First-principles data

Formula & Space group & Functional & Enthalpy of formation [eV atom⁻¹] \\
\hline
tetragonal Na2HgSe2 & I4/mmm & r2SCAN+rVV10 & -0.85 \\
tetragonal VNi9Cu2 & P4/mmm & r2SCAN & -0.04 \\
Eu2Tl3In & P3m1 & r2SCAN & -0.49 \\
orthorhombic Zr2Cu2Ga3 & Cmcm & r2SCAN & -0.51 \\
orthorhombic Mn6O11F & Amm2 & r2SCAN+U & -1.90 \\
tetragonal Sr4PbO5 & I4 & r2SCAN & -2.62 \\
monoclinic La2Mn2C3 & C2/m & r2SCAN & -0.20 \\
orthorhombic Ta5V & Cmcm & r2SCAN & 0.04 \\